First-principles data

## B2 MnAu [Pm-3m], -1.5% biaxial strain in the (111) plane
PBEsol results
theoretical bandgap energy: 0.00 eV
lab value: unstrained MnAu (phase not stated): band gap = 0 eV (metallic, no gap)